Computed values

Formula & System & Functional & Remark & Result \\
\hline
Ir(CF$_3$C(O)CC(CF$_3$)O)(CO)$_2$(ads) → Ir(CO)$_2$(ads) + CF$_3$C(O)CC(CF$_3$)O(ads) on Ir(100) & - & rev-vdW-DF2 & this method missed its lab check & activation barrier from the adsorbed reactant 0.20 eV \\
surface step Ir(CO)* → Ir* + CO* on the Al/Ir-terminated (110) facet of IrAl at 6.8 Al(CH$_3$)/nm² precoverage & 1.02 nm² cell & optB88-vdW//rev-vdW-DF2 & the same calculation in rev-vdW-DF2 missed its lab check on clean surfaces' barriers; the barrier may be too high, as the path starts above the reactants' lowest state & activation barrier from the adsorbed reactant 2.97 eV; energy of the transition state less that on the clean surface, both relative to the gas -0.03 eV \\
the reaction CH3CH(CH3)OH* → CH3CH(CH3)O* + H* on Rh(111) precovered with 3.0 CH2CHCH2 per nm² & 1.01 nm² cell & rev-vdW-DF2 & this method missed its lab check on clean surfaces' barriers & activation barrier from the adsorbed reactant 0.70 eV \\
dissociation of adsorbed W(CH$_3$)$_6$ into adsorbed W(CH$_3$)$_5$ and CH$_3$ on the Si-terminated (112) surface of tetragonal WSi$_2$ carrying 4.8 I atoms per nm² & 1.24 nm² cell & optB88-vdW//rev-vdW-DF2 & the same calculation in rev-vdW-DF2 missed its lab check on clean surfaces' barriers; the barrier may be too high, as the path starts above the reactants' lowest state; the surface itself rearranges; the layer rearranges into a higher form than its reference, and a lower one may exist; the path may rise further; only an estimate, as no saddle converged & activation barrier from the adsorbed reactant 0.74 eV; energy of the transition state relative to the gas-phase reactant 0.22 eV \\